{"compound": "PtSi thermal ALD (Pt(CH2CHCH2)2 → SiH3Cl pulse sequence) on PtSi(011) (Si-terminated, b < a < c)", "system": "doses: 10 Pa for 2 s then 100 Pa for 10 s, with 5 s purges", "method": "a mean-field microkinetic model on r²SCAN+rVV10//rev-vdW-DF2 (worse than guessing on published processes)", "remark": "this model missed its lab check; growth from the precursor alone may be false; the model has no sink for the precursor's carbon, so any that stays limits growth; some by-products' volatility is assumed; saturation is unsure, as dense layers rebuild the surface; no growth of PtSi, with solid C favoured; that may be false, as this functional puts deposition too far uphill", "net Pt atom uptake per ALD cycle at 400 °C [atoms/nm²]": 0.011, "net Si atom uptake per ALD cycle at 400 °C [atoms/nm²]": 0.011}